Calculated properties

According to CHGNet 0.3.0 (machine-learned potential), β1-Cu3Al (uniaxial strain ε = -0.5% along [111]) has an E_strain of 0.169 meV/atom and a uniaxial normal stress (compression negative) of -0.907 GPa.
According to r²SCAN, MgCdSe2 (P-4m2, #115) has an electron band mass of 0.17 m_e.
At the DFT-LDA level, O1-NiO2 (P-3m1, #164) (uniaxial strain ε = -1.6% along [1-100]) (remark: doubtful: it relaxed to a cell whose proportions differ from the given one's by over 8%) shows a hole effective mass (harmonic mean over directions) of 3.113 m_e, an E_strain of 2.624 meV/atom and a uniaxial normal stress (compression negative) of -5.476 GPa.
According to mBJ, H4MnO2Cl2 (C2/m, #12) (remark: not the ground state) has a largest local spin magnetic moment μ_spin of 4.533 μB.
At the r2SCAN+D4 level, Ga4AlN2As3 (R3m, #160) shows a V/N of 17.5 Å³ per atom.
At the MS1 level, YbOCl (R-3m, #166) (uniaxial strain ε = -3% along [11-20]) shows an electron band mass of 1.20 m_e.
At the GGA-PBEsol level, In3S4 (C2/m, #12) shows a S-wave velocity of the polycrystalline material of 2.200 km/s and a θD from the mean sound velocity of 258.6 K.
At the GGA-PBEsol level, Pd6AuAl2 (Fmmm) shows a θD from the mean sound velocity of 289.8 K.
According to BEEF-vdW, Ru6Cd5P (Immm) has a near-Fermi-level density of states (DOS, window half-width ≈ 0.4 eV) of 1.038 states/eV per atom, a spin polarisation near the Fermi level of -4.32 % and a largest local spin magnetic moment μ_spin of 0.771 μB.
According to r2SCAN+rVV10, Ti4CrN4 (I4/m) has a heat of formation of -1.69 eV per atom.
At the GGA-PBEsol level, Ti4PbSiC2 (P-6m2, #187) shows a heat of formation of -0.76 eV per atom.
At the GGA-PBEsol level, WVO4 (I41md, #109) (uniaxial strain ε = -1.5% along [100]) shows a theoretical bandgap of 0.00 eV.